Computed values

Hg2 Mn2 S1 Te3 in R3m, rhombohedral; PBEsol; ΔHf: -0.04 eV atom⁻¹